Compound & Symmetry & Theory & Remark & Result \\
\hline
CuCo2O4 spinel & - & DFT-PBE & - & atomic volume 9.6 Å^3/atom \\
MoSnTe4 & P2/m, No. 10 & MACE-MPA-0 (machine-learned potential) & doubtful: it includes the strain energy of another functional's geometry & enthalpy of formation -0.11 eV per atom \\